First-principles data

- interstitial O at the Σ11 (113)[1-10] symmetric tilt grain boundary in fluorite CoSi2, one solute atom per 0.94 nm²: RPBE (remark: not checked against measurements; the fracture surfaces are metastable) effect of solute on work of separation, per solute atom, Rice-Wang (positive = cohesion-enhancing, negative = embrittling), without solute rearrangement to other surface sites 0.49 eV
- amorphous SiO₂ surface with an OH density of 4.1 nm⁻², reaction O-H* + MoO2Cl2 → O-MoO2Cl* + HCl at a full inhibitor layer of (diethylamino)trimethylsilane (bound by SiMe3(NEt2) + H* → SiC3H9* + C4H11N; 2.8 per nm²), less one molecule per cell,, supercell area 1.45 nm², p_gas = 10 Pa: transition-state theory on rev-vdW-DF2//r²SCAN+rVV10 (remark: not checked against measurements; one patch of a glass that a learned potential made; the slab has a lower form; with estimated vibrations) log10 of the net rate per site in s⁻¹ at 250 °C, for this reaction in the absence of competing ones -3.3, log10 of the net rate per site in s⁻¹ at 400 °C, for this reaction in the absence of competing ones -2.6, log10 of the net rate per site in s⁻¹ at 550 °C, for this reaction in the absence of competing ones -2.1
- OH-terminated amorphous InGaZnO₄ (6.9 OH nm⁻²), N atom (in C6H17N2OZr; bonded to 2 C and Zr, and to Ga of the surface) of the adsorbed product of the step O-Zr(NEtMe)3* + H2O → O-Zr(NEtMe)2(OH)* + HNEtMe (earlier: Zr(NEtMe)4 binds at O-H and loses NEtMe as HNEtMe), adsorption density 0.86 nm⁻²: PBEsol ΔSCF on r²SCAN+rVV10 geometries (remark: its lab check passed, but had no case like this; one small patch, and a learned potential made the glass; the surface is metastable, as it has a lower form; the product may have lower forms) BE(N 1s) relative to E_vac of the surface prior to adsorption (single-line experimental calibration) 403.59 eV
- rutile tin dioxide (P4₂/mnm), Ga replacing Sn complexed with Ta replacing Sn, charge 0, atom: Ga with 6 O at 1.97 to 2.16 Å, part of the defect: HSE06 ΔSCF on r²SCAN geometries (remark: such values missed their lab check, which had only other elements) ΔEB(Ga 2p) relative to Ga_Sn (q = -1) 0.75 eV
- the gas-phase dissociative electron attachment e⁻ + Y(vinyl)Cl2 → YCl2 + C2H3⁻: ωB97M-V//ωB97X-D3(BJ) (remark: not checked against measurements) thermochemical onset at 0 K 2.89 eV
- beta-gallium oxide, Si replacing Ga complexed with the O self-interstitial, charge 0, spin 1/2, on the Ga site with 4 O at a mean 1.84 Å, about C1 symmetry, nucleus: O with 3 Ga at 1.81 to 1.94 Å, 4.43 Å from the atom with the most spin: PBEsol on HSE06 geometries (remark: this charge is never the stable one) isotropic hyperfine parameter a for ¹⁷O -14.4 MHz, oxygen-17 anisotropic hyperfine constant b, defined by A∥ = a + 2b -4.43 MHz, eQV_zz/h at the ¹⁷O nucleus 6.30 MHz, spin-up minus spin-down electron count in the atom's Voronoi cell 0.027 electrons
- Mo(110), with half a layer of O in threefold hollows (2×1), surface Mo atom (bonded to 2 O and 10 Mo, and to N of the adsorbate; 1.1 Å below the adsorbate-free surface's top heavy atom) beside intact adsorbed benzotriazole, coverage 0.89 per nm²: r²SCAN ΔSCF on r²SCAN+rVV10 geometries (remark: its lab check passed, but had no case like this) Mo 3d5/2 BE (vs. EF, one-point calibration to experiment) 228.40 eV, Mo 3d5/2 core-level shift with respect to the substrate line 0.50 eV, initial-state contribution to the substrate-referenced molybdenum 3d5/2 binding-energy shift 0.57 eV, final-state component of the Mo 3d5/2 CLS (referenced to the substrate line) -0.07 eV
- amorphous Al₂O₃ surface with an OH density of 7.2 nm⁻², reaction C6H6N* + H2O → aniline + OH* at a full inhibitor layer of aniline (bound by aniline + OH* → C6H6N* + H2O; 4.5 per nm²), supercell area 1.11 nm², p_gas = 10 Pa: transition-state theory on ωB97M-V//r²SCAN+rVV10 (remark: r2SCAN+rVV10 missed its lab check on layers' densities and losses; a higher saddle may lie on the way; one patch of a glass that a learned potential made; the slab has a lower form) activation energy for reaction out of the adsorbed state from the Arrhenius equation at 250 °C 1.29 eV, log10 of the first-order rate constant for reaction of the adsorbed species, in s⁻¹, at 250 °C 0.7, log10 kr (reverse reaction, kr in s⁻¹) at 250 °C 2.6, log10 of the reactive uptake coefficient at 250 °C -8.5